When a Zn atom (bonded to 5 O; 3.89 Å from the defect) at an O vacancy holding one H (charge +1; as H on metal; the missing O was bonded to 1 In, 1 Ga and 2 Zn; nearest metals Zn at 2.1 Å, Ga at 2.1 Å, In at 2.1 Å, Zn at 2.3 Å and Zn at 3.3 Å) in amorphous InGaZnO4 is calculated with r²SCAN (remark: such values missed their lab check; a learned potential made the glass), the quadrupole coupling C_Q of ⁶⁷Zn is -16.8 MHz and the field-gradient asymmetry η is 0.88.